Mo2B(101)–Os(0001) interface by r²SCAN+rVV10 => interface separation energy 5.41 J m⁻², work of adhesion (limited to the metal's work of cohesion) 5.41 J m⁻², wetting angle 61 °, interfacial distance 1.85 Å
trigonal SrSb2O6(10-12)/cubic Si(100) heterointerface by r²SCAN+rVV10 with HSE06 band edges => valence-band edge of SrSb2O6 above that of Si -3.93 eV, conduction-band edge of SrSb2O6 above that of Si -0.19 eV
Hf in place of Ti at the interface of TiSi(101) on Si(001), 1.69×10¹⁴ per cm² by DFT-r2SCAN (remark: an idealized interface; this method failed its lab check) => energy to transfer the dopant from the TiSi interior to the interface -0.02 eV, electron barrier change due to interface doping, Φ_Bn(doped) − Φ_Bn(clean) -0.01 eV
Te in place of P at the interface of Au(001) on InP(001), 1.43×10¹⁴ per cm² by DFT-HSE06 (remark: a lone dopant may differ; an idealized interface; the same calculation in r2SCAN failed its lab check on Si and Ge) => electron barrier change due to interface doping, Φ_Bn(doped) − Φ_Bn(clean) -0.35 eV
NbB2/6H-SiC(000-1) Schottky contact by r²SCAN with HSE06 band edges (remark: this method failed its lab check) => n-type SBH 0.40 eV, p-type SBH 2.51 eV
monoclinic Ni3Sn4(20-1) grown on rhombohedral HgIn(10-14) by r²SCAN+rVV10 => work of separation per unit area 1.77 J m⁻², minimum distance across the interface d_min 2.53 Å, work function difference (Ni3Sn4 minus HgIn) 0.22 eV
interfacial indium impurity on silicon lattice sites, WSi2(110) on Si(001), 2D concentration of 1.12×10¹⁴ atoms per cm² by DFT-r2SCAN (remark: an idealized interface; this method failed its lab check) => energy on the substitutional site in the interior of Si relative to the main interface site 1.18 eV, E(Si site, 7th Si atomic layer) − E(main interface site) 1.11 eV, energy difference ΔE (substitutional site in the 3rd Si atomic plane minus main interfacial site) 0.61 eV, energy at the substitutional site in the second Si atomic layer relative to the main interface site 0.24 eV, total energy with the impurity replacing Si in the first atomic layer of WSi2 minus that with it at the main interface site 0.00 eV, total energy with the impurity replacing Si in the first atomic layer of Si minus that with it at the main interface site 0.04 eV
ZnTe0.8125Se0.1875/Ga0.8125In0.1875Sb, pseudomorphic on GaSb(110) by HSE06+SOC (remark: this method failed a lab check: barrier for electrons) => conduction-band edge of Ga0.8125In0.1875Sb above that of ZnTe0.8125Se0.1875 -0.306 eV
Os3Ta on amorphous ZrO2 by r²SCAN with HSE06 band edges (remark: a learned potential made the glass; doubtful) => p-type SBH 3.643 eV
HfNi2Si2/BeTe(001) Schottky contact by DFT-r2SCAN => interface energy 1.31 J m⁻²
H in an interstitial site at the interface between NiGe(101) and the Ge(111) substrate, 2D concentration of 1.79×10¹⁴ atoms per cm² by DFT-HSE06 (remark: an idealized interface; the same calculation in r2SCAN failed its lab check) => Schottky barrier height for electrons, φ_Bn 0.62 eV, SBH for holes 0.13 eV
Pm-3m NbIr3(111) on P42/mnm MgF2(101) by r²SCAN+rVV10 (remark: this method failed a lab check: work of separation) => work of separation per unit area 1.09 J m⁻²
film of a-Si0.7Ca0.3O1.7 on 4H-SiC by DFT-r2SCAN (remark: a learned potential made the glass) => insulator density 2.400 g/cm³, ion-clamped dielectric constant of the insulator 2.329
cubic Nb3Sn(100) grown on SiO2(001) [P41212] by r²SCAN+rVV10 => minimum distance across the interface d_min 1.98 Å
BaF2(111)–Cr(110) interface by r²SCAN+rVV10 (remark: this method failed a lab check: a work of adhesion's change between two substrates) => interface separation energy 0.72 J m⁻², work of adhesion (limited to the metal's work of cohesion) 0.72 J m⁻², wetting angle 140 °
rhombohedral InGaZnO4(11-20)/hexagonal BN(0001) heterointerface by r²SCAN+rVV10 with HSE06 band edges => valence-band edge of InGaZnO4 above that of BN -0.22 eV, conduction-band edge of InGaZnO4 above that of BN -2.75 eV
Fd-3m HfMo2(110) on C2/m Zn2V2O7(021) by r²SCAN+rVV10 => minimum distance across the interface d_min 2.03 Å, interface dipole -1.71 eV
cubic TiN(100) grown on cubic PtAl(100) by r²SCAN+rVV10 => work of separation per unit area 1.62 J m⁻², minimum distance across the interface d_min 2.00 Å, work function difference (TiN minus PtAl) -1.62 eV
ZrCu5/ZnTe(001) Schottky contact by r²SCAN with HSE06 band edges (remark: this method failed its lab check) => n-type SBH 1.08 eV, p-type SBH 0.88 eV
LaRh2/diamond(110) Schottky contact by DFT-r2SCAN => interface energy 4.27 J m⁻²
cubic PrCd(110) grown on cubic Cu(111) by r²SCAN+rVV10 => work of separation per unit area 2.56 J m⁻², minimum distance across the interface d_min 2.59 Å, work function difference (PrCd minus Cu) -1.38 eV
cubic CuBr(110) grown on tetragonal AgInS2(110) by r²SCAN+rVV10 => work of separation per unit interface area 0.75 J m⁻², closest atomic contact across the interface 2.18 Å, interface dipole -0.08 eV
Ca5Ag3/SiGe(001) Schottky contact by r²SCAN with HSE06 band edges (remark: this method failed its lab check) => n-type SBH 0.30 eV, p-type SBH 0.74 eV
Ta on H-terminated diamond(110) by DFT-r2SCAN => interface energy 1.70 J m⁻²